Crystal  Space group  Case  Theory  Result
Ni9Ge2As  P4/mmm  neutral As vacancy, 48-atom cell, from the pure elements  MACE-MPA-0 (machine-learned potential)  ΔEf 2.07 eV
CsRb2CrF6  Fm-3m, No. 225  -  DD-RSH-CAM  net magnetization 0.30 μ_B/atom
Cs2NaTiCl6  Fm-3m  (110) surface, 7.3 Å film  GGA-PBEsol  net magnetization 0.10 μ_B/atom
Au2Ag3Cu2 (110) surface  Cmmm, No. 65  12.0 Å film  r2SCAN+SOC  DOS near EF (about ±0.2 eV) 0.278 states/eV per atom